the gas-phase oxidative addition Ru(C2H5)Cp(CO) + CH4 → RuH(C2H5)(CH3)Cp(CO); PW6B95-D3(BJ)//ωB97X-D3(BJ) (remark: the same calculation in ωB97M-V missed its lab check on activation energies; a lower saddle may exist); enthalpy of the singlet transition state for step 1 of 2 relative to the separated reactants at 298 K 58.3 kJ mol⁻¹
Zr-terminated Zr2Si(110) surface, CuAl2 structure type, atomically flat and clean, as-cut d12 = 0.87 Å, second layer (Si), 1x1 surface unit cell; DFT (r2SCAN); first interlayer spacing relaxation (negative if contracted) -18.0 %
bare Mo(110), reaction MoCl5 → MoCl4* + Cl* at a full inhibitor layer of butylamine (bound by BuNH2 → C4H10N* + ½ H2; 5.9 per nm²), less one molecule per cell,, 1.54 nm² cell; r²SCAN+rVV10 (remark: not checked against measurements; the top may be a constrained point on the way into the layer); ETS relative to the separated reactants -1.49 eV
disordered RuO2 layer on Ru(0001), with 3.8 OH per nm² (a model of ruthenium's native oxide), reaction [C4H12NSi]* + Ru(tmm)(CO)3 → [C4H12NSi]Ru(tmm)(CO)2* + CO (Ru(tmm)(CO)3 = tricarbonyl(trimethylenemethane)ruthenium) at a full inhibitor layer of bis(dimethylamino)dimethylsilane (bound by SiMe2(NMe2)2 + H* → SiC4H12N* + C2H7N; 1.9 per nm²), less one molecule per cell,, 1.57 nm² cell, gas at 10 Pa; transition-state theory on r²SCAN+rVV10 (remark: not checked against measurements; an unconfirmed saddle; one patch of a glass that a learned potential made; with estimated vibrations); log10(ν / s⁻¹) of the reaction out of the adsorbed state at 250 °C 12.4; log10[k(250 °C)/s⁻¹] for the adsorbed precursor state reacting -7.1
p(2×2) asymmetric-dimer reconstruction of clean Si(100), Cl atom (bonded to Si, and to Si of the surface) of intact adsorbed Si2Cl6, adsorption density 0.85 nm⁻²; r²SCAN ΔSCF on r²SCAN+rVV10 geometries (remark: its lab check passed, but had no case like this; at best metastable, as a reacted form is lower); binding energy Eb of the chlorine 2p3/2 level with respect to the vacuum level of the surface without adsorbates (calibrated to one measured line) 205.08 eV
single interstitial Zn atom in a-Al2O3, charge q = +1, EF − E_VBM = Eg/2, mean of the per-cell minimum-energy sites; PBEsol on r²SCAN geometries (remark: not checked against measurements; a learned potential made the glass); solution energy relative to bulk Zn 1.48 eV; E_sol (ref. free Zn atom) -0.10 eV
amorphous In-Ga-Zn oxide (In:Ga:Zn = 1:1:2), Ga atom (neighbours O at 1.83, 1.91, 1.99, 2.03 and 2.20 Å; nearest metal Zn at 2.98 Å; 2.49 Å from the defect) at an O vacancy (charge +2; the missing O was bonded to 1 In, 1 Ga and 2 Zn; nearest metals Zn at 1.7 Å, In at 2.3 Å, Ga at 2.5 Å, Zn at 3.1 Å and Zn at 3.3 Å); HSE06 on r²SCAN geometries (remark: such values missed their lab check; a learned potential made the glass; includes a lasting rearrangement of the glass); C_Q (e²qQ/h) of ⁷¹Ga -28.2 MHz; electric-field-gradient (EFG) asymmetry η 0.35
NH2/NH-terminated amorphous Si3N4 (4.3 NH2/nm², 4.3 NH/nm²), reaction N-H* + Ru(dmpd)2 → N-Ru(dmpd)* + Hdmpd (Ru(dmpd)2 = bis(2,4-dimethylpentadienyl)ruthenium) at a full inhibitor layer of acetylacetone (enol) (bound by Hacac + NH2* → C5H7O2* + NH3; 3.4 per nm²), surface cell area 1.16 nm², p = 10 Pa; transition-state theory on rev-vdW-DF2//r²SCAN+rVV10 (remark: not checked against measurements; from a constrained structure, not a true saddle; its edge-sharing tetrahedra may be unusually reactive; one patch of a glass that a learned potential made; the final products' energy is unknown; the slab has a lower form; with estimated vibrations); lg(r_net / s⁻¹) per site, competing pathways excluded, T = 150 °C -109.9; lg(r_net / s⁻¹) per site, competing pathways excluded, T = 250 °C -89.3; lg(r_net / s⁻¹) per site, competing pathways excluded, T = 350 °C -75.3
rocksalt MgO with 2 Mg replaced by Be in a supercell of 16 formula units, one quasi-random cell, (001) film clamped to the lattice of VN, space group P1, pseudocubic axes a ≤ b, single domain at 0 K and fixed strain; r²SCAN+rVV10 with PBEsol's Born charges and ε∞ (remark: not checked against measurements; r2SCAN+rVV10 misses the rise in permittivity seen in real (Be,Mg)O films); ΔD/(ε0 ΔE) normal to the film between E = ±1 MV/cm 10.9; P_ind normal to the film (E = 1 MV/cm) 0.88 μC/cm2; out-of-plane Wst at 1 MV/cm 0.44 J/cm³
otherwise H-saturated 4H-SiC(000-1), reaction C2H2(g) → C2H2* (addition to dangling bonds; one C atom bonds to the bare site) at a bare C atom, co-adsorbed H on an adjacent C, slab supercell with 0.98 nm² surface area per side; transition-state theory on HSE06-D3(BJ)//r²SCAN+rVV10 with a CCSD(T) cluster correction (remark: r2SCAN+rVV10 missed its lab check on barriers); log10(rate/s⁻¹) per free site from the gas at 1 Torr, 1100 °C 3.6; log10(rate/s⁻¹) per free site from the gas at 1 Torr, 1350 °C 3.7; log10(rate/s⁻¹) per free site from the gas at 1 Torr, 1600 °C 3.8
acid hydrolysis of the Si-O bond in SiF3-OB(OH)2 (a borosilicate glass cluster model) with H3O⁺ in aqueous solution, 3 additional explicit H₂O, etchant at 1 mol L⁻¹, associative reaction path; B3LYP-D4/C-PCM (remark: this method missed its lab check; a lower path may exist; probably too high, as the hydronium must stay beside the bond); ΔG(lower → upper point) at T = 25 °C using the barrier-determining pair from ωB97M-V 67.6 kJ mol⁻¹
cubic indium phosphide (F-43m), substitutional Y on the In site at the (111) intrinsic stacking fault, charge state 0; PBEsol on rescaled r²SCAN geometries (VASP) (remark: not checked against measurements); ΔE_seg (site adjacent to the fault plane, nearest position, negative = segregation favored) -0.097 eV
silicon oxidation by aqueous H2O2 in the cluster approximation (Si-Si bond of Si(SiH3)(OH)F-SiH3), stepwise oxidation mechanism, 3 additional explicit waters, etchant concentration 1 mol/L; ωB97M-V/SMD//B3LYP-D4 (remark: this method missed its lab check; the change with temperature is unreliable); ΔG‡ at 80 °C (maximum rise in G from the reactants or any prior minimum) 103.0 kJ mol⁻¹; log10(k_Eyring/s⁻¹) per bond at 80 °C with 1 mol/L etchant -2.4
nitrogen incorporated in place of oxygen in an amorphous Ga-Zn-O network (Ga-to-Zn ratio of 1 to 5), O site initially coordinated by four Zn (1.89, 1.94, 1.96, 2.19 Å), Fermi level at the CBM, chemical potentials from ½N2 and ½O2; hybrid DFT (HSE06) (remark: a learned potential made the glass; not checked against measurements, and a related check on crystals missed; a single hole may be bound too weakly; one site in one model); energy of formation for charge state 0 4.45 eV
gas-phase bond fission of HCOCl yielding HCO + Cl; B2GP-PLYP-D3(BJ)//ωB97X-D3(BJ) (remark: not checked against measurements); bond dissociation energy at 0 K 3.43 eV
lutetium-doped wurtzite Al0.67Sc0.33N (8.33% of cation sites), stress-free, Al28Sc16Lu4N48 SQS supercell, one configuration; DFT (r2SCAN) (remark: not checked against measurements); unit-cell dimension a 3.320 angstrom; unit-cell dimension along the c axis 5.029 angstrom
SiO2 on polar 4H-SiC surfaces, Si atom (bonded to 3 O at 1.71 to 1.84 Å; 0.0 Å from the defect's centre; 4.7 Å into the amorphous SiO2 from the interface at the Si face (0001) of 4H-SiC) at a Si dangling bond (backed by three O) (charge -1; 4.7 Å into the amorphous SiO2 from the interface at the Si face (0001) of 4H-SiC) in a stack; r²SCAN ΔSCF on HSE06 geometries (remark: atoms' shifts narrowly missed their lab check; one small model of the interface; the frozen core made Si's shifts 12% too large in test molecules); Si 2p chemical shift relative to the same atom in the absence of the defect -2.99 eV
monoclinic hafnium oxide, W_Hf, net spin moment: 0 μB for charge +2, 1 μB for charge +1; DD-r²SCAN (remark: the host also self-traps holes; such values missed their lab check); vertical emission energy for recombination of a valence band hole with the defect in charge state +1 2.19 eV; E_abs for hole photoemission to the valence band from q = +2 (vertical) 4.11 eV
near-interfacial V_O defect with one S atom added, a-Al2O3 on a-InGaZnO4, 2.4 Å from interface 1 on the amorphous InGaZnO4 side; hybrid DFT (HSE06) (remark: one site in one model; a nearby site is lower; a lower state of another sort isn't counted; a lower structure may be missing; includes a wider rearrangement of the stack; not checked against measurements); passivation reaction energy (negative if exothermic) exchanging atoms with orthorhombic S8 (Fermi level at mid-gap of amorphous InGaZnO4) -1.16 eV; passivation reaction energy ΔE (reactant H2S, product H2, negative if exothermic), EF at amorphous InGaZnO4 midgap -0.74 eV
phosphorus–copper neutral-atom pair in isolation, lowest-energy state found, with respect to the isolated atoms; scalar-relativistic ωB97M-V (remark: not checked against measurements); interatomic potential at 0.5 Å 838.5 eV; interatomic potential at 0.6 Å 486.0 eV; interatomic potential at 0.7 Å 275.4 eV; interatomic potential at 0.8 Å 156.4 eV; interatomic potential at 0.9 Å 92.12 eV; interatomic potential at 1 Å 56.27 eV
gaseous TaEtCl3, name: trichloro(ethyl)tantalum; ωB97M-V//ωB97X-D3(BJ); Ta 5d AO contribution to the ionized MO (vertical ionization) 73 %; Cl 3p AO contribution to the ionized MO (vertical ionization) 17 %; contribution from outside the free atoms' occupied shells to the orbital emptied by vertical ionisation 5 %; r_rms of the orbital vacated on vertical ionisation 1.6 angstrom
hexagonal Mg3Au (P63cm), r2SCAN-optimized geometry; PBEsol + Boltzmann transport with a constant mean free path (remark: the same calculation in r2SCAN missed its lab check; may not be converged); apparent Hall density at T = 295 K based on the magnitude of the average RH 7.47 ×10²² cm⁻³; Hall mobility μH at 295 K per nanometer of mean free path 0.529 cm² V⁻¹ s⁻¹
gas-phase ion-pair production with cation rearrangement (e⁻ + Ga(GeH3)Cl2 → Ga(GeH3)Cl⁺ + Cl⁻ + e⁻); PBE0-D3(BJ)//ωB97X-D3(BJ) (remark: not checked against measurements); thermodynamic energy threshold E_thr at 0 K 7.08 eV
isolated slab with 4 metal-atom layers built from bulk ferroelectric Pca21 ZrO2 in the (111) orientation, bulk polarization along c, pristine surfaces; r²SCAN+rVV10 (remark: not checked against measurements; the k-mesh can miss a band edge); IE (positive polar face) 6.11 eV; ionization potential of the negatively polarized surface 7.17 eV; E_vac − E_CBM at the positive polar face 2.85 eV; P− surface electron affinity 3.91 eV; calculated band gap (counting any surface states) 3.26 eV
CH3CH(CH3)OH* dissociation to CH3CH(CH3)O* + H* at the (0001) surface of ruthenium; optB88-vdW//rev-vdW-DF2 (remark: not checked against measurements); ΔrE for separately adsorbed species -0.75 eV
SiCl2I adsorbed on Si-terminated tetragonal MoSi2(112); RPBE//rev-vdW-DF2 (remark: the same calculation in rev-vdW-DF2 missed its lab check; some starts fell apart, so it may be short-lived); ΔE_form (ref. HCl(g), SiH4(g), HI(g), H2(g)) -2.53 eV
α-cristobalite SiO2(101) with 4.9 single silanols per nm², band of the O-H stretch of OH bonded to Si (one mode per cell) at the reacting site after the step O-H* + SiH3(NiPr2) → O-SiH3* + HNiPr2, 1.6 nm² cell; DFT-PBEsol (remark: not checked against measurements; the product may have lower forms; rough, from few k-points); IIR per cell (in-plane, x + y) 490 km/mol
silicon–palladium neutral-atom pair in isolation, lowest-energy spin-unrestricted solution found; scalar-relativistic PBE0 (remark: unlike r2SCAN's); net number of unpaired electrons at 0.7 Å 0.00
(10-10) surface of AlN with one NH2 group bonded to each outermost aluminum and one hydrogen atom to each outermost nitrogen, band of the bend of NH bonded to three Al (the lower in wavenumber of 2 such; one mode per cell) at the reacting site before the step N-H* + MoO2Cl2 → N-MoO2Cl* + HCl, 0.9 nm² surface cell; DFT-PBEsol (remark: not checked against measurements; rough, from few k-points); IIR per cell (in-plane, x + y) 310 km/mol
gaseous HfF2, name: hafnium difluoride; ωB97M-V without VV10//ωB97X-D3(BJ) (remark: not checked against measurements; the spin-orbit correction may lower a closed shell slightly too much); static electronic polarizability (αxx + αyy + αzz)/3 9.96 Å3
non-defective O site near the a-Al2O3/In2O3(001) (bixbyite) interface, 5.2 Å into the amorphous Al2O3 from interface 1, total charge +1, reaction: among the atoms of O-H, a step that breaks Al-O, Al-O and O-H and forms In-O, Al-O, Al-O, Al-O and O-H; HISS (remark: one path at one site in one model; a more direct path may be much lower; not checked against measurements); ETS − EIS 0.84 eV; reverse barrier 1.56 eV
hydrogen-free silicon oxycarbide glass with 9 atomic percent carbon (simulated as Si42C10O64), one Cl2 molecule; transition-state theory on r²SCAN on r²SCAN+rVV10 geometries (remark: not checked against measurements; the glass is a bond-switching model; may hold only below about 10^2 Pa; for the intact gas, which may also react with the glass; may be too low, as a cell with no path isn't counted; uncertain by an order of magnitude or more; a real film may be far more permeable; in some cells the top is approximate, as no saddle converged); log10 P (P in mol m⁻¹ s⁻¹ Pa⁻¹, dilute gas, 25 °C, median of 4 cells) -38.0